Simulation summary

With r²SCAN+rVV10, we obtain for trigonal K6HgO2 [#162] a width of hyperbolic range of 0.28 eV and a mean interband ε2 from 800 to 2500 nm of 5.7. With DFT (r2SCAN), we obtain for La2Mg4RuPd [Amm2] a width of hyperbolic range of 0.00 eV and a mean interband ε2 from 800 to 2500 nm of 35. With DFT (r2SCAN), we obtain for tetragonal ordered In0.125Ga0.75Al0.125 [#123] a width of hyperbolic range of 0.00 eV and a mean interband ε2 from 800 to 2500 nm of 98. With DFT (r2SCAN), we obtain for tetragonal CaRh2PdC [#123] a width of hyperbolic range of 0.00 eV and a mean interband ε2 from 800 to 2500 nm of 28. With DFT (r2SCAN), we obtain for tetragonal Hf2RhCu [#123] a width of hyperbolic range of 0.00 eV and a mean interband ε2 from 800 to 2500 nm of 33. Calculations on tetragonal BaLa2Zn3 [#123] with DFT (r2SCAN) yield a width of hyperbolic range of 0.00 eV and a mean interband ε2 from 800 to 2500 nm of 34. Calculations on Y6GeSe2S3 [C2/m] with DFT (r2SCAN) yield a width of hyperbolic range of 0.00 eV and a mean interband ε2 from 800 to 2500 nm of 16. Calculations on tetragonal CaTiPt [#129] with DFT (r2SCAN) yield a width of hyperbolic range of 0.00 eV and a mean interband ε2 from 800 to 2500 nm of 16. Calculations on Sr2Ag4In3Al [P-4m2] with DFT (r2SCAN) yield a width of hyperbolic range of 0.00 eV and a mean interband ε2 from 800 to 2500 nm of 29. With DFT (r2SCAN), we obtain for Ta6MoOs [I4/mmm] a width of hyperbolic range of 0.00 eV and a mean interband ε2 from 800 to 2500 nm of 25. Calculations on NiRhTe4 [C2/m] with r²SCAN+rVV10 yield a width of hyperbolic range of 0.00 eV and a mean interband ε2 from 800 to 2500 nm of 35. Calculations on orthorhombic YRhZn2 [#63] with DFT (r2SCAN) yield a width of hyperbolic range of 0.00 eV and a mean interband ε2 from 800 to 2500 nm of 42. Calculations on monoclinic V5Zn [#12] with DFT (r2SCAN) yield a width of hyperbolic range of 0.00 eV and a mean interband ε2 from 800 to 2500 nm of 57. With DFT (r2SCAN), we obtain for monoclinic Ag5Ga7 [#12] a width of hyperbolic range of 0.00 eV and a mean interband ε2 from 800 to 2500 nm of 76. Calculations on orthorhombic Zr3NiO [#63] with DFT (r2SCAN) yield a width of hyperbolic range of 0.00 eV and a mean interband ε2 from 800 to 2500 nm of 32. Calculations on hexagonal ScMgZn2 [#194] with DFT (r2SCAN) yield a width of hyperbolic range of 0.00 eV and a mean interband ε2 from 800 to 2500 nm of 30. With DFT (r2SCAN), we obtain for ScCoAl4 [Pmma] a width of hyperbolic range of 0.00 eV and a mean interband ε2 from 800 to 2500 nm of 37. With DFT (r2SCAN), we obtain for Y4Ir4Ga [C2/m] a width of hyperbolic range of 0.00 eV and a mean interband ε2 from 800 to 2500 nm of 36. Calculations on tetragonal MgCoGa5 [#123] with DFT (r2SCAN) yield a width of hyperbolic range of 0.00 eV and a mean interband ε2 from 800 to 2500 nm of 46. Calculations on LaRuAl11 [C2/m] with DFT (r2SCAN) yield a width of hyperbolic range of 0.00 eV and a mean interband ε2 from 800 to 2500 nm of 70. With DFT (r2SCAN), we obtain for orthorhombic MnAl2 [#63] a width of hyperbolic range of 0.00 eV and a mean interband ε2 from 800 to 2500 nm of 41. With DFT (r2SCAN), we obtain for monoclinic Ag4Al3 [#8] a width of hyperbolic range of 0.00 eV and a mean interband ε2 from 800 to 2500 nm of 61. With DFT (r2SCAN), we obtain for LaHfTiIr2 [I-4m2] a width of hyperbolic range of 0.00 eV and a mean interband ε2 from 800 to 2500 nm of 28. Calculations on tetragonal Sr2Au3GaAl4 [#115] with DFT (r2SCAN) yield a width of hyperbolic range of 0.00 eV and a mean interband ε2 from 800 to 2500 nm of 31. With DFT (r2SCAN), we obtain for tetragonal YCuAgSi2 [#119] a width of hyperbolic range of 0.00 eV and a mean interband ε2 from 800 to 2500 nm of 26. Calculations on orthorhombic La3Au2Zn9 [#71] with DFT (r2SCAN) yield a width of hyperbolic range of 0.00 eV and a mean interband ε2 from 800 to 2500 nm of 52. With DFT (r2SCAN), we obtain for monoclinic Ba2Pd2Zn [#15] a width of hyperbolic range of 0.00 eV and a mean interband ε2 from 800 to 2500 nm of 28. With r²SCAN+U, we obtain for Sr2NiReO6 [I4/m] a width of hyperbolic range of 0.12 eV and a mean interband ε2 from 800 to 2500 nm of 0.24. With DFT (r2SCAN), we obtain for orthorhombic CaCo2B6 [#71] a width of hyperbolic range of 0.00 eV and a mean interband ε2 from 800 to 2500 nm of 29. Calculations on tetragonal SrAg4Sn2 [#136] with DFT (r2SCAN) yield a width of hyperbolic range of 0.00 eV and a mean interband ε2 from 800 to 2500 nm of 35. Calculations on orthorhombic EuAuCd [#62] with DFT (r2SCAN) yield a width of hyperbolic range of 0.00 eV and a mean interband ε2 from 800 to 2500 nm of 42. Calculations on Sc4GaSiN2 [P-6m2] with DFT (r2SCAN) yield a width of hyperbolic range of 0.16 eV and a mean interband ε2 from 800 to 2500 nm of 26.